First-principles data

Formula; Case; Method; Remark; Result
clean ruthenium (0001) surface; "reaction Ru(EtCp)2 → C14H17Ru* + H* (by C-H scission; Ru(EtCp)2 = bis(ethylcyclopentadienyl)ruthenium) at a full inhibitor layer of CF3C2H4SH (bound by CF3C2H4SH → C3H4SF3* + ½ H2; 5.7 per nm²), less one molecule per cell,, 1.57 nm² slab cell, gas phase at 10 Pa"; transition-state theory on r2SCAN+rVV10; "not checked against measurements; the reference layer relaxed to a lower form; with estimated vibrations"; "Arrhenius activation energy of the surface reaction starting from the adsorbed state at 250 °C 1.35 eV; log10 of the prefactor of the reaction from the adsorbed state in s⁻¹ at 250 °C 12.8; log10(k/s⁻¹) from the adsorbed state at 250 °C -0.2; log k_b (base 10, backward reaction, s⁻¹) at 250 °C 9.5; log10 of the reactive sticking coefficient at 250 °C -11.9"
amorphous HfO2 surface bearing 6.7 OH groups per nm²; "reaction O-H* + HfCl4 → O-HfCl3* + HCl at a full inhibitor layer of imidazole (bound by imidazole + OH* → C3H3N2* + H2O; 3.3 per nm²), 1.19 nm² slab cell, gas phase at 10 Pa"; transition-state theory on r2SCAN+rVV10; "not checked against measurements; an unconfirmed saddle; one patch of a glass that a learned potential made; with estimated vibrations"; "Arrhenius activation energy of the surface reaction starting from the adsorbed state at 250 °C 1.11 eV; log10(k/s⁻¹) from the adsorbed state at 250 °C 2.5; log k_b (base 10, backward reaction, s⁻¹) at 250 °C 9.1"
clean TiN(100); "reaction Ru(tmm)(CO)3 → Ru(tmm)(CO)2* + CO* (Ru(tmm)(CO)3 = tricarbonyl(trimethylenemethane)ruthenium) at a full inhibitor layer of pinacolborane (bound by HBpin → HBpin*; 2.2 per nm²), less one molecule per cell,, 1.78 nm² slab cell, gas phase at 10 Pa"; transition-state theory on optB88-vdW//r2SCAN+rVV10; "not checked against measurements; an unconfirmed saddle; its electronic state is in doubt; the inhibitors move aside, over an unknown barrier; with estimated vibrations"; "Arrhenius activation energy of the surface reaction starting from the adsorbed state at 250 °C 0.56 eV; log10(k/s⁻¹) from the adsorbed state at 250 °C 7.7; log k_b (base 10, backward reaction, s⁻¹) at 250 °C 3.8; log10 of the gross forward rate per site in s⁻¹ at 250 °C, not corrected for the reverse reaction 4.1"
clean tungsten (110) surface; "reaction Hf(MeCp)2Me2 → C14H19Hf* + H* (by C-H scission; Hf(MeCp)2Me2 = dimethylbis(methylcyclopentadienyl)hafnium) at a full inhibitor layer of bis(dimethylamino)dimethylsilane (bound by SiMe2(NMe2)2 → SiC4H12N* + C2H6N*; 1.3 per nm²), 1.48 nm² slab cell, gas phase at 10 Pa"; transition-state theory on r2SCAN+rVV10; "not checked against measurements; the inhibitors move aside, over an unknown barrier; with estimated vibrations"; "Arrhenius activation energy of the surface reaction starting from the adsorbed state at 250 °C 1.16 eV; log10 of the prefactor of the reaction from the adsorbed state in s⁻¹ at 250 °C 11.3; log10(k/s⁻¹) from the adsorbed state at 250 °C 0.1; log k_b (base 10, backward reaction, s⁻¹) at 250 °C 4.5; log10 of the reactive sticking coefficient at 250 °C -12.6"